First-principles data

[PBEsol ΔSCF on r²SCAN+rVV10 geometries] bare Cu(111) surface, Cl atom (bonded to 3 Cu of the surface) of reacted WO2Cl2 (split into ClO2W (on Cu) and Cl (on Cu)), adsorbed at an areal density of 1.14/nm² (remark: not checked against measurements; other products may be lower): core-level Cl 2p3/2 binding-energy shift (relative to Cl bonded to W in gaseous WO2Cl2, after adding the adsorbate-free surface's work function) = -3.59 eV
[r²SCAN ΔSCF on r²SCAN+rVV10 geometries] bare, unpassivated amorphous Al2O3, Cl atom (bonded to Si, and to Al of the surface) of intact adsorbed SiH2Cl2, adsorbed at an areal density of 0.90/nm² (remark: not checked against measurements; one small patch, and a learned potential made the glass; at best metastable, as a reacted form is lower): core-level Cl 2p3/2 binding-energy shift (relative to Cl bonded to Si in gaseous SiH2Cl2) = 0.37 eV, initial-state part of the Cl 2p3/2 shift (relative to Cl bonded to Si in gaseous SiH2Cl2) = 1.46 eV, final-state (screening) part of the Cl 2p3/2 shift (relative to Cl bonded to Si in gaseous SiH2Cl2) = -1.09 eV
[PBEsol ΔSCF on r²SCAN+rVV10 geometries] bare (001) surface of monoclinic HfO2, Cl atom (bonded to Hf of the surface) of reacted Cl2 (split into Cl (on Hf) and Cl (on O)), adsorbed at an areal density of 0.95/nm² (remark: not checked against measurements; the surface is metastable, as it has a lower form; other products may be lower): core-level Cl 2p3/2 binding-energy shift (relative to Cl bonded to Cl in gaseous Cl2) = -3.80 eV
[r²SCAN ΔSCF on r²SCAN+rVV10 geometries] bare β-Ga2O3(010), Cl atom (bonded to Ga of the surface) of reacted AlCl3 (split into AlCl2 (on Ga and O) and Cl (on Ga)), coverage 0.73 per nm² (remark: not checked against measurements; the surface is metastable, as it has a lower form; other products may be lower): core-level Cl 2p3/2 binding-energy shift (relative to Cl bonded to Al in gaseous AlCl3) = -2.16 eV, initial-state part of the Cl 2p3/2 shift (relative to Cl bonded to Al in gaseous AlCl3) = -0.67 eV, final-state (screening) part of the Cl 2p3/2 shift (relative to Cl bonded to Al in gaseous AlCl3) = -1.49 eV